DFT results

[r²SCAN] amorphous InGaZnO_x (In/Ga/Zn molar ratio 2/1/3), Zn atom (bonded to 4 O; 2.27 Å from the defect) at interstitial H (charge +1; as a hydroxyl; nearest metals Zn at 2.3 Å, Zn at 2.5 Å, Zn at 2.5 Å, Zn at 2.6 Å and Ga at 2.8 Å) (remark: not checked against measurements; a learned potential made the glass; without the cell's charged background, about 0.2 eV higher per unit of positive charge; with the core hole its sign may differ): initial-state Zn 1s binding-energy shift (relative to its element's mean in the defect-free film) = 0.30 eV, initial-state Zn 1s binding-energy shift (relative to the same atom without the defect) = 0.09 eV